Crystal	Space group	Case	Theory	Remark	Result
gas-phase reaction Ga(nPr)Cl2 → GaHCl2 + propene	-	-	PBE0-D3(BJ)	not checked against measurements	reaction enthalpy at 298 K 128.9 kJ/mol; reaction entropy at 298 K and 1 bar 158 J/(mol K)
wurtzite ZnO	P63mc	interstitial Co, in the lowest form on its migration path	GGA-PBEsol	a rival form or path lies close; the supercell may bias an open shell's anisotropy; not checked against measurements	lowest principal value of the elastic dipole (positive if it expands the crystal) (charge +2, Fermi level at the valence band top) 9.3 eV; middle principal value of the elastic dipole (positive if it expands the crystal) (charge +2, Fermi level at the valence band top) 14.0 eV; highest principal value of the elastic dipole (positive if it expands the crystal) (charge +2, Fermi level at the valence band top) 14.0 eV
Ni_i in amorphous Ni50Zr50	-	starting positions at the largest voids, after relaxation, mean over sites	PBEsol on r²SCAN geometries	not checked against measurements; a learned potential made the glass; some hops end in hardly any well	solution energy at the easiest hop's saddle (against bulk Ni) 0.28 eV
bare Cu(111) slab	-	reaction MoCp2H2 → MoH(C5H5)2* + H* (MoCp2H2 = bis(cyclopentadienyl)dihydridomolybdenum), cell footprint 0.88 nm², gas pressure set to 10 Pa	transition-state theory on r²SCAN+rVV10	this method missed its lab check on sticking probabilities	Arrhenius activation energy of the reaction from the adsorbed state (250 °C) 0.51 eV; log10 of the prefactor of the reaction from the adsorbed state in s⁻¹ (250 °C) 13.3; log10 of the rate constant of the reaction from the adsorbed state in s⁻¹ (250 °C) 8.4; log10 of the reverse rate constant in s⁻¹ (250 °C) 11.3; log10 of the reaction probability per collision (250 °C) 0.0
gas-phase dissociative ionization e⁻ + Te(tBu)F → TeF + tBu⁺ + 2 e⁻	-	-	B2GP-PLYP-D3(BJ)//ωB97X-D3(BJ)	not checked against measurements	thermochemical threshold energy at 0 K 8.83 eV
2H-MoSe2	P63/mmc	interstitial F	r²SCAN+rVV10 with HSE06 band edges	a lower state may be missing	highest stable charge 0.00 e; lowest stable charge -1 e
initially bare TiN(100), then modified (N replaced by 3 Cl: 1.4 per nm²)	-	recoil ejection of Cl from the surface, individual trajectory of chlorine recoiling perpendicularly outward from 0.95 Å below the slab's highest atom, initial kinetic energy 4.784 eV, 4 Cl–Ti bonds to the surface, 0 K, 0.71 nm² cell	r²SCAN molecular dynamics	the fragment may still share charge with the slab where its flight was stopped	rise of the Cl (at 10.17 fs) 0.51 Å; rise of the Cl (at 21.81 fs) 1.05 Å; rise of the Cl (at 35.2 fs) 1.58 Å; rise of the Cl (at 48.24 fs) 2.02 Å; rise of the Cl (at 65.08 fs) 2.51 Å; rise of the Cl (at 87.53 fs) 3.06 Å
Cu adatom on Al/Cu-terminated D513 Cu2Al3(11-20)	-	bulk-truncated surface	r²SCAN	not checked against measurements; this ideal face wouldn't be stable in equilibrium; the path runs obliquely to this direction	Vineyard attempt frequency (along [001]) 4.1 THz; magnitude of the saddle's imaginary frequency (along [001]) 1.8 THz
gas-phase reaction CuCp(C2Me2) → CuCp + butyne	-	C2Me2: 2-butyne, butyne: 2-butyne	a collision-limit estimate on ωB97M-V//PBE0-D3(BJ)	not checked against measurements; unsure, as CCSD(T) disagrees	log10 of an upper bound on the high-pressure rate constant in s⁻¹ (200 °C) 0.1; log10 of an upper bound on the high-pressure rate constant in s⁻¹ (300 °C) 3.0; log10 of an upper bound on the high-pressure rate constant in s⁻¹ (400 °C) 5.1
non-crystalline ZrO2	-	reaction Zr-O + H2O → Zr-OH + H-O of one molecule with one Zr-O bond, single reaction site picked for a low TS: breaking bond 2.01 Å, first shell of attacked Zr 7 O, first shell of leaving O 2 Zr, angle at leaving atom 150°	r²SCAN+rVV10	a learned potential made the glass; other bonds change too; the molecule falls apart with next to no barrier; the attacked bond doesn't fully break	zero-point correction to the reaction energy (from the free gas and the empty glass) 0.12 eV
α-cristobalite SiO2(101) with 4.9 single silanols per nm²	-	O atom (in Cl3HHfInO2; bonded to Hf and In) of the adsorbed product of the step In-O-H* + HfCl4 → In-O-HfCl3* + HCl (earlier: InMe3 binds at O-H and loses Me as CH4, then H2O replaces the grafted group's Me with OH, releasing CH4 (twice)), coverage 0.61 per nm²	HSE06 ΔSCF on r²SCAN+rVV10 geometries	its lab check passed, but had no case like this; the product may have lower forms	core-level O 1s binding energy (from the vacuum level of the adsorbate-free surface, calibrated to one measured line) 536.48 eV; core-level O 1s binding-energy shift (relative to the substrate's own line) -1.48 eV
gallium mononitride	-	lead-for-gallium substitution, +1 charge state, 1 × 10²⁰ defects per cm³, excluding phonon scattering by free carriers	HSE06 (partly with r²SCAN force constants) + T-matrix and Boltzmann transport	the same calculation in r2SCAN missed its lab check on dopants that give free carriers; the defect's scattering is probably a little low; from a small supercell, whose images affect the defect strongly	lattice thermal conductivity at 300 K (perpendicular to c) 101 W/(m K); lattice thermal conductivity at 300 K (along c) 97.9 W/(m K)
gaseous Ni(allyl)⁻	-	triplet, anion of: (allyl)nickel	ωB97X-D3(BJ)	-	Hirshfeld charge on the Ni atom -0.41 e; Hirshfeld charge on the allyl ligand -0.59 e; Hirshfeld spin population on the Ni atom 1.77; Hirshfeld spin population on the allyl ligand 0.23
Al3Ni2	#164	copper-for-aluminum substitution, Al 1a site	r²SCAN + defect scattering theory	not checked against measurements	residual resistivity in the dilute limit (averaged over directions) 6.58 μΩ cm per at.%; residual resistivity in the dilute limit (along a) 5.42 μΩ cm per at.%; residual resistivity in the dilute limit (along c) 8.90 μΩ cm per at.%
CH2C(C)CH2/Al3Ta(110) (Al-terminated)	-	-	rev-vdW-DF2	this method missed its lab check	formation energy (against CH4(g) and H2(g)) 4.46 eV
Si(001)-(2×1) slab with the remaining surface sites passivated by hydrogen	-	band of the antisymmetric Si-H stretch of SiH3 bonded to Ge (2 modes per cell) at the reacting site after the step Si2H6(g) → SiH3* + SiH3* (at neighbouring atoms of two dimers in one row (bare Si and bare Ge)), simulation cell of 2.4 nm²	GGA-PBEsol	the product may have lower forms	mean length of the stretching bonds 1.499 Å